First-principles data

Compound & System & Method & Remark & ICOHP(O-Ta), mean for added O bonded to 3 Ta [eV] & Mean O-Ta bond order (ICOBI) for added O bonded to 3 Ta \\
\hline
O adsorbed on clean Ta(110), coverage 4.3 nm⁻² & cell area 0.92 nm² & r²SCAN+rVV10 & from a provisional projection & -4.86 & 0.60 \\